Calculated properties

Calculations on CH4 on hydroxylated wz-ZnO(0001) with 5.6 nm⁻² bridging OH (adsorbed as the whole molecule, 0.92 per square nanometre) with r²SCAN+rVV10 (remark: the slab has an unscreened polarization field) yield a q_ads (Bader, net) of -0.02 e and an adsorbate-induced shift of the vacuum level of 0.02 eV.
With DFT-PBEsol, we obtain for off-center N on Si's site in rhodium silicide in Pnma, No. 62 (remark: not checked against measurements) a formation energy relative to the most stable N site in the extreme Rh-rich limit, where a native defect has zero formation energy of 0.00 eV, a formation energy relative to the most stable N site in the extreme Si-rich limit, where a native defect has zero formation energy of 4.01 eV and an E_f − E_f,min for N sites at mid-range chemical potentials of 1.07 eV.